First-principles data

| compound | symmetry | case | theory | result |
|---|---|---|---|---|
| La<sub>3</sub>BiSe<sub>6</sub> | #36 | (010) facet, Bi-terminated, with 3 Se and 3 La beneath | r²SCAN+rVV10 | shift of the outer Bi atoms toward the vacuum, relative to the slab midplane -1.60 angstrom |
| LiYbO<sub>2</sub> | #141 | (103) facet, Li-terminated, with O and O beneath | r2SCAN | shift of the outer Li atoms toward the vacuum, relative to the slab midplane -0.48 angstrom |
| Ba<sub>7</sub>Ge<sub>6</sub> | #62 | (121) facet, terminated by Ba (out of BaGe), with Ba, a half-occupied layer of Ba<sub>4</sub>Ge<sub>4</sub>, Ba<sub>3</sub>Ge, Ge, Ge (out of BaGe) and Ba beneath | r2SCAN | shift of the outer Ba atoms toward the vacuum, relative to the slab midplane -0.11 angstrom |
| MgB4O7 | Cmcm | (210) surface, ending in BO (out of B3O6) over BO, B2O5 (out of B3O6) and Mg | r2SCAN | shift of the outer B atoms toward the vacuum, relative to the slab midplane -0.27 angstrom; shift of the outer O atoms toward the vacuum, relative to the slab midplane 0.02 angstrom |
| Sc<sub>2</sub>Se<sub>3</sub> | #70 | (103) facet, Sc<sub>2</sub>Se<sub>3</sub>-terminated, with Sc<sub>2</sub>Se<sub>3</sub> beneath | r2SCAN | shift of the outer Sc atoms toward the vacuum, relative to the slab midplane -0.17 angstrom |
| RhTaO<sub>4</sub> | #109 | (110) facet, terminated by 2 O, with RhTa beneath | r2SCAN | shift of the outer O atoms toward the vacuum, relative to the slab midplane 0.04 angstrom |
| L12 NbZn3 | Pm-3m | (111) surface, ending in NbZn3 over NbZn3 | r2SCAN | shift of the outer Nb atoms toward the vacuum, relative to the slab midplane -0.06 angstrom; shift of the outer Zn atoms toward the vacuum, relative to the slab midplane -0.01 angstrom |
| Zn<sub>2</sub>GaCr<sub>3</sub>Te<sub>8</sub> | #166 | (10-11) facet, terminated by a half-occupied layer of Cr, with Zn beneath | r²SCAN+rVV10 | shift of the outer Cr atoms toward the vacuum, relative to the slab midplane -0.28 angstrom |
| HP-Bi<sub>2</sub>O<sub>3</sub> | #159 | (10-10) facet, O-terminated, with O and BiO beneath | r2SCAN | shift of the outer O atoms toward the vacuum, relative to the slab midplane -0.34 angstrom |
| beta-Mn-type Mo<sub>3</sub>Al<sub>2</sub>C | - | (100) facet, terminated by a half-occupied layer of MoC, with Al beneath | r2SCAN | shift of the outer C atoms toward the vacuum, relative to the slab midplane -0.75 angstrom; shift of the outer Mo atoms toward the vacuum, relative to the slab midplane -0.31 angstrom |
| K<sub>4</sub>Na<sub>2</sub>Si<sub>6</sub>O<sub>15</sub> | #15 | (10-1) facet, K-terminated, with K, Na, O, O, O and Si beneath | r2SCAN | shift of the outer K atoms toward the vacuum, relative to the slab midplane -0.52 angstrom |
| Cs<sub>2</sub>Fe(SO<sub>4</sub>)<sub>2</sub>·6H<sub>2</sub>O | #14 | (10-2) facet, terminated by H (out of OH), with O, 2 H, H, O (out of OH) and OH beneath | r²SCAN+U | shift of the outer H atoms toward the vacuum, relative to the slab midplane 0.20 angstrom |
| charge-disproportionated CaFeO<sub>3</sub> | - | (10-1) facet, terminated by 2 O, with O beneath | r2SCAN | shift of the outer O atoms toward the vacuum, relative to the slab midplane -0.19 angstrom |
| CaRuO<sub>4</sub> | #60 | (001) facet, O-terminated, with O beneath | r2SCAN | shift of the outer O atoms toward the vacuum, relative to the slab midplane -0.20 angstrom |
| Sb<sub>2</sub>S<sub>3</sub> | #12 | (20-1) facet, SbS-terminated, with SbS and S beneath | r²SCAN+rVV10 | shift of the outer Sb atoms toward the vacuum, relative to the slab midplane 0.16 angstrom; shift of the outer S atoms toward the vacuum, relative to the slab midplane 0.12 angstrom |
| apatite-type Sr<sub>5</sub>V<sub>3</sub>O<sub>12</sub>F | - | (0001) facet, terminated by a half-occupied layer of Sr, with 3 O beneath | r2SCAN | shift of the outer Sr atoms toward the vacuum, relative to the slab midplane -0.34 angstrom |